Calculated properties

When the (010) surface of GeSi3O8 (Immm) (9.0 Å film) is calculated with rigid-ion Morse (force field), the E_surf is 1.96 J m-2.
We ran PBE+D3(BJ) on the (10-10) face of lithium thiogallate (LiGaS2) (P-3m1, No. 164) (thickness t = 15.3 Å) (remark: doubtful: it includes the strain energy of another functional's geometry) and found that its E_surf is 0.81 J m-2.
We ran r²SCAN+D3(BJ)-ATM on Na2LiRh3O6(010) surface (C2/m, No. 12) (thickness t = 4.7 Å) and found that its E_surf is 2.25 J m-2.
We ran r²SCAN on γ-triphosphorus pentanitride(100) surface (thickness t = 5.2 Å) and found that its E_surf is 2.87 J m-2.
When the (100) surface of Ga2Te5 (I4/m) (11.8 Å film) is calculated with r²SCAN, the E_surf is 0.20 J m-2.
We ran GGA-PBE on Ni2InSn(110) surface (Fm-3m, No. 225) (thickness t = 9.0 Å) and found that its E_surf is 0.59 J m-2.
We ran GGA-PBEsol on ordered Zr0.5Ti0.5N(10-10) surface (R-3m, No. 166) (thickness t = 4.5 Å) (remark: doubtful: it includes the strain energy of another functional's geometry) and found that its E_surf is 3.02 J m-2.
We ran LDA (VWN) on fcc copper(111) surface (thickness t = 10.3 Å) (remark: doubtful: it includes the strain energy of another functional's geometry) and found that its E_surf is 1.83 J m-2. In the lab, Cu (Fm-3m) shows a mean surface energy of 1.78 J/m².